trigonal zirconium(IV) telluride [P3̄m1], point defect Va_{Te}⁰, 27-atom cell, Zr-rich growth conditions; PET-OMAD-S (machine-learned potential) (remark: doubtful: it includes the strain energy of another functional's geometry); defect formation energy: 1.0 eV
α-potassium acid fluoride(100) surface [I4/mcm], 8.2 Å slab; DFT-PBE; ionization energy: 7.9 eV
tetragonal intermetallic CdIn(110) surface [P4/nmm], 8.9 Å slab; DFT-PBEsol; mean distance to the nearest neighbour: 3.125 Å; distance between the film's outermost nuclei: 7.252 Å; shortest distance between two atoms: 3.039 Å
tetragonal tin lead fluoride SnPbF₄ [P4/mmm]; WC; computed band gap: 3.2 eV; vs measured: SnPbF4 (fluorite, Fm-3m): band gap 3.5 eV (quenched to room temperature)
trigonal gallium aluminum antimonide Ga₂AlSb₃(112̄0) surface [P3m1], 4.3 Å slab; DFT (LDA); computed smallest direct gap: 1.250 eV
MAX-phase Ti₂GaC; revTPSS; density of states within about 0.4 eV of the Fermi level: 0.367 states/eV per atom
orthorhombic hafnium titanium nitride HfTiN(100) surface [Pmn2₁], 6.3 Å slab; DFT-PBE; work function: 3.2 eV
TaNbCo4 [P-3m1]; revPBE (remark: doubtful: it includes the strain energy of another functional's geometry); energy of formation: -0.2 eV/atom
β-gallium sesquioxide(100) surface [C2/m], 11.9 Å slab; DFT-PBEsol; surface energy: 0.6 J/m2
tetragonal titanium vanadium oxide TiVO₄(100) surface [P4̄2₁m], 9.1 Å slab; DFT-PBEsol (remark: doubtful); work function: 5.6 eV
orthorhombic ordered Sn₀.₂₅Ge₀.₇₅O₂ [Pmmm]; DFT (r2SCAN); computed band gap: 1.7 eV
rocksalt silver monobromide(001) surface, 5.8 Å slab; DFT-PBE; mean distance to the nearest neighbour: 2.809 Å; distance between the film's outermost nuclei: 3.206 Å; shortest distance between two atoms: 2.809 Å
tetragonal intermetallic WAl₄ [I4/m]; RPBE; density of states within about 0.4 eV of the Fermi level: 0.456 states/eV per atom
Ta5NbN6 [P-62m]; PET-MAD-S 1.6 (machine-learned potential); lowest optical phonon at the zone centre (negative if imaginary): 152.8 cm⁻¹
CrAu3 [Pm-3m], (111) surface, 4.7 Å film; DFT (r2SCAN) (remark: doubtful); density of states within about 0.2 eV of the Fermi level: 0.387 states/eV per atom
monoclinic Cs₅AgSeS₂ [Cm]; DFT-PBE; energy of formation: -0.8 eV/atom